Computed values

Q: What does r2SCAN+rVV10 give for polar orthorhombic (Pca21) HfO2 with Sr on 3.12% of the cation sites and compensating vacancies on 1.56% of the O sites ((111) film at +2% biaxial strain, one quasi-random Hf31SrO63 cell, single domain, axis 1 the long one and 3 along the polarization as counted from fluorite) (remark: not checked against measurements)?
A: The elastic constant C44 is 86 GPa, the elastic constant C55 is 70 GPa and the elastic constant C66 is 109 GPa.

Task: estimate the r²SCAN result for polar orthorhombic (Pca21) ZrO2 with Gd on 12.5% of the cation sites and compensating vacancies on 3.12% of the O sites ((001) film at 0% biaxial strain, one quasi-random Zr28Gd4O62 cell, single domain, axis 1 the long one and 3 along the polarization as counted from fluorite) (remark: not checked against measurements; a more distorted form of the stress-free polar phase is lower).
Answer: elastic constant C44 69 GPa, elastic constant C55 63 GPa and elastic constant C66 94 GPa

Task: estimate the r2SCAN+rVV10 result for polar orthorhombic (Pca21) HfO2 with Sn on 3.12% of the cation sites and uncompensated vacancies on 1.56% of the O sites (stress-free, one quasi-random Hf31SnO63 cell, single domain, axis 1 the long one and 3 along the polarization as counted from fluorite) (remark: not checked against measurements).
Answer: elastic constant C44 93 GPa, elastic constant C55 93 GPa and elastic constant C66 130 GPa

Task: estimate the r²SCAN result for Al- and Ta-codoped o-Hf0.5Zr0.5O2 (Pca2₁), Al at 12.5% and Ta at 12.5% of the cation sublattice (stress-free, one quasi-random Hf12Zr12Al4Ta4O64 cell, single domain, axis 1 the long one and 3 along the polarization as counted from fluorite) (remark: not checked against measurements; the polar phase is strongly distorted).
Answer: elastic constant C44 61 GPa, elastic constant C55 11 GPa and elastic constant C66 67 GPa

Task: estimate the HSE result for Ca- and W-codoped o-Hf0.5Zr0.5O2 (Pca2₁), Ca at 6.25% and W at 6.25% of the cation sublattice (stress-free, one quasi-random Hf14Zr14Ca2W2O64 cell, single domain, axis 1 the long one and 3 along the polarization as counted from fluorite) (remark: not checked against measurements).
Answer: elastic constant C44 86 GPa, elastic constant C55 74 GPa and elastic constant C66 113 GPa

Task: estimate the DFT-LDA result for polar orthorhombic (Pca21) HfO2 with Mg on 9.38% of the cation sites and compensating vacancies on 4.69% of the O sites (stress-free, one quasi-random Hf29Mg3O61 cell, single domain, axis 1 the long one and 3 along the polarization as counted from fluorite) (remark: not checked against measurements).
Answer: elastic constant C44 61 GPa, elastic constant C55 46 GPa and elastic constant C66 94 GPa

Q: What does GGA-PBEsol give for polar orthorhombic (Pca21) Hf0.5Zr0.5O2 with Ce on 12.5% of the cation sites ((001) film at +2% biaxial strain, one quasi-random Hf14Zr14Ce4O64 cell, single domain, axis 1 the long one and 3 along the polarization as counted from fluorite) (remark: not checked against measurements)?
A: The elastic constant C44 is 75 GPa, the elastic constant C55 is 59 GPa and the elastic constant C66 is 89 GPa.

Task: estimate the DFT-LDA result for La- and Nb-codoped o-HfO2 (Pca2₁), La at 12.5% and Nb at 12.5% of the cation sublattice (stress-free, one quasi-random Hf24La4Nb4O64 cell, single domain, axis 1 the long one and 3 along the polarization as counted from fluorite) (remark: not checked against measurements).
Answer: elastic constant C44 83 GPa, elastic constant C55 76 GPa and elastic constant C66 117 GPa

Q: What does r²SCAN give for La-doped polar orthorhombic Hf0.75Zr0.25O2 (Pca2₁) with La on 6.25% of cation sites and charge-compensating vacancies on 1.56% of O sites (stress-free, one quasi-random Hf23Zr7La2O63 cell, single domain, axis 1 the long one and 3 along the polarization as counted from fluorite) (remark: not checked against measurements)?
A: The elastic constant C44 is 88 GPa, the elastic constant C55 is 78 GPa and the elastic constant C66 is 112 GPa.

Q: What does DFT-LDA give for Al-doped ferroelectric orthorhombic HfO2 (Pca2_1) with 12.5% of the cations substituted, the dopants clustered on neighboring sites and charge-compensating vacancies on 3.12% of the O sites (stress-free, Hf28Al4O62 cell, single domain, axis 1 the long one and 3 along the polarization as counted from fluorite) (remark: not checked against measurements)?
A: The elastic constant C44 is 88 GPa, the elastic constant C55 is 66 GPa and the elastic constant C66 is 122 GPa.

Q: What does r2SCAN+rVV10 give for Pca2₁ Hf0.5Zr0.5O2:N (3.12% anion-site substitution, 1.56% of O sites vacant for charge compensation) ((001) film at +2% biaxial strain, one quasi-random Hf16Zr16O61N2 cell, single domain, axis 1 the long one and 3 along the polarization as counted from fluorite) (remark: not checked against measurements)?
A: The elastic constant C44 is 83 GPa, the elastic constant C55 is 73 GPa and the elastic constant C66 is 102 GPa.

Q: What does r²SCAN give for Hf0.5Zr0.5O2 in the polar orthorhombic Pca2_1 phase ((011) film at -1% biaxial strain, one quasi-random Hf16Zr16O64 cell, single domain, axis 1 the long one and 3 along the polarization as counted from fluorite) (remark: not checked against measurements)?
A: The elastic constant C44 is 92 GPa, the elastic constant C55 is 95 GPa and the elastic constant C66 is 136 GPa.